Computed values

Formula, System, Theory, Remark, Harmonic frequency [cm-1]
"NH₂/H-terminated Si(100)-(2×1) (one of each per dimer, all NH₂ on the same side of the dimer row)", "gain peak (mostly the bend of NH bonded to Mo and Si) in the infrared difference spectrum (after less before, reacting groups only, field normal to the surface, 20 cm-1 line width) of the step N-H* + MoO2Cl2 → N-MoO2Cl* + HCl, slab model with a cell area of 1.2 nm²", r2SCAN+rVV10, the product may have lower forms, 1160
α-cristobalite SiO₂(101) surface with 4.9 single silanol groups per nm², "band of the O-H stretch of hydrogen-bonded OH bonded to Si (one mode per cell) at the reacting site after the step Hf-O-H* + ZrCl4 → Hf-O-ZrCl3* + HCl (earlier: HfCl4 binds at O-H and loses Cl as HCl, then H2O replaces the grafted group's Cl with OH, releasing HCl (three times)), slab model with a cell area of 1.6 nm²", rev-vdW-DF2, such values missed their lab check in r2SCAN+rVV10; the product may have lower forms, 3396